First-principles data

compound & system & method & d(Zn–OH) [angstrom] & shortest Zn–O(water) distance [angstrom] & Zn–H2O bond length (max) [angstrom] \\
\hline
[Zn(OH)2(H2O)3] in water & distorted trigonal bipyramidal, singlet & B3LYP-D4/C-PCM with no outer waters & 1.919 & 2.169 & 2.301 \\